First-principles data

Calculations on Cl$_6$HfPb in P4$_2$/m with r²SCAN+rVV10 yield a net magnetic moment μ of 0.00 μB per atom.
Calculations on α-GeTe in R3m with r²SCAN+rVV10 yield an ε(0) of 83.2.
Calculations on Hf2Si3 in I-4m2 with r²SCAN+rVV10, from the Fermi surface yield an average plasma frequency ω$_p$ of 2.95 eV.
Calculations on C$_2$SY$_3$ in P6$_3$/mmc with GGA-PBEsol yield a net magnetic moment μ of 0.00 μB per atom.
With r²SCAN, we obtain for GaNi$_6$Sc$_2$ in C2/m a heat of formation of -0.41 eV atom⁻¹.
With r²SCAN, we obtain for AlPSe$_4$ in I$\bar{4}$ a shear modulus μ of 15 GPa and a Young's modulus E of 37 GPa.
Calculations on Bi$_8$Hf$_7$Ir$_3$LuNiRh$_4$ in R3m with r²SCAN+rVV10 yield a ρ$_{calc}$ of 13.34 g/cm^3, a formation energy with respect to competing phases of 11 meV per atom and a cohesive energy (E$_{coh}$) of 5.82 eV atom⁻¹.
With r²SCAN+rVV10, we obtain for Bi$_8$Cu$_2$LiSb in P3m1 a B$_0$ of 35 GPa.
Calculations on AuCuGeTe$_4$Zn in I$\bar{4}$ with HSE06+D3 yield a V/N of 27.2 Å³ per atom.
With HSE, we obtain for CoIrSb$_6$ in C2/m (temperature: 300, grain: 50) (remark: k-mesh untested) a κ$_L$ along the highest-κ$_L$ direction (BTE, HSE06, 300 K) of 17.49 W/(m·K), an orientation-averaged phonon thermal conductivity at room temperature excluding phonon-isotope scattering (BTE with the HSE06 hybrid functional) of 16.64 W/(m·K), a κ$_{ph}$(300 K) along a from HSE06 Boltzmann transport calculations of 17.15 W/(m·K), a lattice thermal conductivity along the b axis at room temperature from the Boltzmann transport equation with HSE06 of 16.38 W/(m·K) and a κ$_L$ along c at room temperature (HSE06, phonon BTE) of 15.85 W/(m·K).
Calculations on CaCu$_2$Li$_2$S$_8$Si$_2$Sr in P1 with r²SCAN yield a V/N of 20.4 Å³ per atom.
Calculations on CuPt2RhO6 in C2/m with r²SCAN+U yield a V/N of 14.2 Å³ per atom.